Compound & Symmetry & Theory & Result \\
\hline
rubidium beryllium indium chloride RbBeInCl4 & P21/m & r2SCAN+SOC & energy separation of the spin-split valence bands 0.00 meV; VB spin-splitting coefficient α 0.00 eV Å; magnitude of the conduction-band spin splitting 0.00 meV; CB spin-splitting coefficient α 0.00 eV Å \\
Mg4CdTe5 & P3m1 & r2SCAN+SOC & energy separation of the spin-split valence bands 0.00 meV; magnitude of the conduction-band spin splitting 0.00 meV; CB spin-splitting coefficient α 0.30 eV Å \\
La4Cu4O4SeS3 & P4mm & r2SCAN+SOC & energy separation of the spin-split valence bands 0.00 meV; magnitude of the conduction-band spin splitting 0.00 meV \\
barium indium arsenide BaInAs & P3m1 & r2SCAN+SOC & energy separation of the spin-split valence bands 66 meV; magnitude of the conduction-band spin splitting 0.00 meV; CB spin-splitting coefficient α 0.23 eV Å \\
Cs3Na(CO3)2 & P-3m1 & r2SCAN+SOC & energy separation of the spin-split valence bands 0.00 meV; VB spin-splitting coefficient α 0.00 eV Å; magnitude of the conduction-band spin splitting 0.00 meV; CB spin-splitting coefficient α 0.00 eV Å \\
C8H10Br2N6O2Zn & P-1 & r2SCAN+SOC & energy separation of the spin-split valence bands 0.00 meV; VB spin-splitting coefficient α 0.00 eV Å; magnitude of the conduction-band spin splitting 0.00 meV; CB spin-splitting coefficient α 0.00 eV Å \\
Rb3LiCe2S6 & C2/m & r2SCAN+SOC & energy separation of the spin-split valence bands 0.00 meV; VB spin-splitting coefficient α 0.00 eV Å; magnitude of the conduction-band spin splitting 0.00 meV; CB spin-splitting coefficient α 0.00 eV Å \\
LiPaGeS4 & Imma & r2SCAN+SOC & energy separation of the spin-split valence bands 0.00 meV; VB spin-splitting coefficient α 0.00 eV Å; magnitude of the conduction-band spin splitting 0.00 meV; CB spin-splitting coefficient α 0.00 eV Å \\
K5Nb(CN)8 & I-4 & r2SCAN+SOC & energy separation of the spin-split valence bands 0.00 meV; magnitude of the conduction-band spin splitting 0.00 meV \\
RbHfSe3 & C2/m & r2SCAN+SOC & energy separation of the spin-split valence bands 0.00 meV; VB spin-splitting coefficient α 0.00 eV Å; magnitude of the conduction-band spin splitting 0.00 meV; CB spin-splitting coefficient α 0.00 eV Å \\
Sr2YSbO6 & P21/c & r2SCAN+SOC & energy separation of the spin-split valence bands 0.00 meV; VB spin-splitting coefficient α 0.00 eV Å; magnitude of the conduction-band spin splitting 0.00 meV; CB spin-splitting coefficient α 0.00 eV Å \\
pavonite (AgBi3S5) & - & r2SCAN+SOC & energy separation of the spin-split valence bands 0.00 meV; VB spin-splitting coefficient α 0.00 eV Å; magnitude of the conduction-band spin splitting 0.00 meV; CB spin-splitting coefficient α 0.00 eV Å \\
monoclinic SiP2O7 & P21/c & r2SCAN+SOC & energy separation of the spin-split valence bands 0.00 meV; VB spin-splitting coefficient α 0.00 eV Å; magnitude of the conduction-band spin splitting 0.00 meV; CB spin-splitting coefficient α 0.00 eV Å \\
SrZnOS & P63mc & r2SCAN+SOC & energy separation of the spin-split valence bands 0.00 meV; VB spin-splitting coefficient α 0.09 eV Å; magnitude of the conduction-band spin splitting 0.00 meV \\
K4BaP2S8 & Ibam & r2SCAN+SOC & energy separation of the spin-split valence bands 0.00 meV; VB spin-splitting coefficient α 0.00 eV Å; magnitude of the conduction-band spin splitting 0.00 meV; CB spin-splitting coefficient α 0.00 eV Å \\
Lu3O4Br & Cmcm & r2SCAN+SOC & energy separation of the spin-split valence bands 0.00 meV; VB spin-splitting coefficient α 0.00 eV Å; magnitude of the conduction-band spin splitting 0.00 meV; CB spin-splitting coefficient α 0.00 eV Å \\
FeSb4 & C2221 & r2SCAN+SOC & energy separation of the spin-split valence bands 110 meV; magnitude of the conduction-band spin splitting 59 meV \\
Cs2ZnPH & P21/m & r2SCAN+SOC & energy separation of the spin-split valence bands 0.00 meV; VB spin-splitting coefficient α 0.00 eV Å; magnitude of the conduction-band spin splitting 0.00 meV; CB spin-splitting coefficient α 0.00 eV Å \\
SrP & P-62m & r2SCAN+SOC & energy separation of the spin-split valence bands 0.00 meV; magnitude of the conduction-band spin splitting 0.00 meV \\
Sb3AsSe6 & P21/m & r2SCAN+SOC & energy separation of the spin-split valence bands 0.00 meV; VB spin-splitting coefficient α 0.00 eV Å; magnitude of the conduction-band spin splitting 0.00 meV; CB spin-splitting coefficient α 0.00 eV Å \\
zinc beryllium fluoride ZnBe2F6 & C2/c & r2SCAN+SOC & energy separation of the spin-split valence bands 0.00 meV; VB spin-splitting coefficient α 0.00 eV Å; magnitude of the conduction-band spin splitting 0.00 meV; CB spin-splitting coefficient α 0.00 eV Å \\
lithium thallium niobium sulfide LiTl2NbS4 & Fddd & r2SCAN+SOC & energy separation of the spin-split valence bands 0.00 meV; VB spin-splitting coefficient α 0.00 eV Å; magnitude of the conduction-band spin splitting 0.00 meV; CB spin-splitting coefficient α 0.00 eV Å \\
ordered Sr0.25Ca0.75Br2 & R-3m & r2SCAN+SOC & energy separation of the spin-split valence bands 0.00 meV; VB spin-splitting coefficient α 0.00 eV Å; magnitude of the conduction-band spin splitting 0.00 meV; CB spin-splitting coefficient α 0.00 eV Å \\
molybdenum telluride MoTe2 & Cmce & r2SCAN+SOC & energy separation of the spin-split valence bands 0.00 meV; VB spin-splitting coefficient α 0.00 eV Å; magnitude of the conduction-band spin splitting 0.00 meV; CB spin-splitting coefficient α 0.00 eV Å \\
C35H27N3O2 & C2 & r2SCAN+SOC & energy separation of the spin-split valence bands 0.00 meV; magnitude of the conduction-band spin splitting 0.00 meV \\
InSbS3 & Pnma & r2SCAN+SOC & energy separation of the spin-split valence bands 0.00 meV; VB spin-splitting coefficient α 0.00 eV Å; magnitude of the conduction-band spin splitting 0.00 meV; CB spin-splitting coefficient α 0.00 eV Å \\
C2H8BiGeNS4 & P21 & r2SCAN+SOC & energy separation of the spin-split valence bands 31 meV; magnitude of the conduction-band spin splitting 110 meV; CB spin-splitting coefficient α 0.56 eV Å \\
Ag3TaI2F6 & C2/m & r2SCAN+SOC & energy separation of the spin-split valence bands 0.00 meV; VB spin-splitting coefficient α 0.00 eV Å; magnitude of the conduction-band spin splitting 0.00 meV; CB spin-splitting coefficient α 0.00 eV Å \\
KCuSeBr6 & C2 & r2SCAN+SOC & energy separation of the spin-split valence bands 34 meV; magnitude of the conduction-band spin splitting 140 meV \\
lithium thallium bromide Li2Tl3Br5 & Immm & r2SCAN+SOC & energy separation of the spin-split valence bands 0.00 meV; VB spin-splitting coefficient α 0.00 eV Å; magnitude of the conduction-band spin splitting 0.00 meV; CB spin-splitting coefficient α 0.00 eV Å \\
C9H4Cl6O4 & P21 & r2SCAN+SOC & energy separation of the spin-split valence bands 0.00 meV; magnitude of the conduction-band spin splitting 0.00 meV \\
yttrium tantalum oxide YTaO4 & P21/c & r2SCAN+SOC & energy separation of the spin-split valence bands 0.00 meV; VB spin-splitting coefficient α 0.00 eV Å; magnitude of the conduction-band spin splitting 0.00 meV; CB spin-splitting coefficient α 0.00 eV Å \\